Calculated properties

compound; symmetry; theory; result
tetragonal InZr2Sb2; P4/mbm, no. 127; r2SCAN; "unscreened plasma energy of free electrons 2.61 eV; least unscreened plasma energy over polarisations 2.47 eV; lowest plasmon 15.59 eV; sunlight absorbed by an opaque piece 50 %; daylight through a 10 nm film 24 %; width of hyperbolic range 0.00 eV"
L21 SnNi2Sc; -; r2SCAN; "unscreened plasma energy of free electrons 4.01 eV; lowest plasmon 14.53 eV; plasmonic quality −ε1/ε2 at 633 nm 0.22; sunlight absorbed by an opaque piece 48 %; daylight through a 10 nm film 38 %; mean interband ε2 from 800 to 2500 nm 25"
hexagonal Bi2Sn6Pd; P-62m, no. 189; r²SCAN+rVV10; "unscreened plasma energy of free electrons 4.71 eV; least unscreened plasma energy over polarisations 4.59 eV; lowest plasmon 13.44 eV; plasmonic quality −ε1/ε2 at 633 nm 0.76; sunlight absorbed by an opaque piece 24 %; daylight through a 10 nm film 12 %"
TaIr3In2; P4/mmm; r2SCAN; "unscreened plasma energy of free electrons 5.80 eV; least unscreened plasma energy over polarisations 5.55 eV; lowest plasmon 13.10 eV; plasmonic quality −ε1/ε2 at 633 nm 0.15; sunlight absorbed by an opaque piece 41 %; daylight through a 10 nm film 27 %"
tetragonal InZn3Pt4Ba2; P-4m2, no. 115; r2SCAN; "unscreened plasma energy of free electrons 4.08 eV; least unscreened plasma energy over polarisations 2.91 eV; lowest plasmon 10.53 eV; plasmonic quality −ε1/ε2 at 633 nm 0.53; sunlight absorbed by an opaque piece 39 %; daylight through a 10 nm film 36 %"
tetragonal AuPdCa2; P4/mmm, no. 123; r2SCAN; "unscreened plasma energy of free electrons 5.53 eV; least unscreened plasma energy over polarisations 5.37 eV; lowest plasmon 10.58 eV; plasmonic quality −ε1/ε2 at 633 nm 1.1; sunlight absorbed by an opaque piece 31 %; daylight through a 10 nm film 47 %"
BaAgIn2Ge; I4mm; r2SCAN; "unscreened plasma energy of free electrons 3.71 eV; least unscreened plasma energy over polarisations 1.66 eV; lowest plasmon 11.02 eV; sunlight absorbed by an opaque piece 43 %; daylight through a 10 nm film 17 %; width of hyperbolic range 0.46 eV"
tetragonal Au4Hf; I4/m, no. 87; r2SCAN; "unscreened plasma energy of free electrons 3.79 eV; least unscreened plasma energy over polarisations 3.61 eV; lowest plasmon 11.89 eV; plasmonic quality −ε1/ε2 at 633 nm 0.11; sunlight absorbed by an opaque piece 44 %; daylight through a 10 nm film 20 %"
tetragonal PtCoFe2N; P4/mmm, no. 123; r2SCAN; "unscreened plasma energy of free electrons 3.52 eV; least unscreened plasma energy over polarisations 3.36 eV; lowest plasmon 19.75 eV; sunlight absorbed by an opaque piece 45 %; daylight through a 10 nm film 23 %; width of hyperbolic range 0.00 eV"
orthorhombic RhCoFe6; Cmmm, no. 65; r2SCAN; "unscreened plasma energy of free electrons 5.42 eV; least unscreened plasma energy over polarisations 5.18 eV; lowest plasmon 8.87 eV; plasmonic quality −ε1/ε2 at 633 nm 0.00; sunlight absorbed by an opaque piece 38 %; daylight through a 10 nm film 21 %"
orthorhombic Ga2Zn10Mg; Fmmm, no. 69; r2SCAN; "unscreened plasma energy of free electrons 6.80 eV; least unscreened plasma energy over polarisations 6.09 eV; lowest plasmon 12.42 eV; plasmonic quality −ε1/ε2 at 633 nm 1.4; sunlight absorbed by an opaque piece 15 %; daylight through a 10 nm film 11 %"
RhPdCuZn; F-43m; r2SCAN; "unscreened plasma energy of free electrons 5.10 eV; plasmonic quality −ε1/ε2 at 633 nm 0.23; sunlight absorbed by an opaque piece 38 %; daylight through a 10 nm film 24 %; mean interband ε2 from 800 to 2500 nm 32"